Calculations on a neutral Ar interstitial defect in Sn4Ir6La (space group P-6m2) (33 atoms per supercell, pure elements as reference) with PET-OMAD-S (machine-learned potential) yield a defect formation energy of 6.05 eV.
Calculations on a neutral Ag vacancy in Nb3Mo3AgAl (space group R3) (32-atom cell, from the pure elements) with HSE06 (remark: doubtful: it includes the strain energy of another functional's geometry) yield a defect formation energy of 2.01 eV.
Calculations on a neutral missing Si atom (site 4 of 5) in PdPt7Ge3Si5 (space group Pm) (32 atoms per supercell, pure elements as reference) with PET-OMAD-S (machine-learned potential) yield a defect formation energy of 1.61 eV.
With HSE06, we obtain for a neutral Ge vacancy in Hf3Ge (space group P1) (32-atom cell, Ge-rich) (remark: doubtful: it includes the strain energy of another functional's geometry) a defect formation energy of 3.97 eV.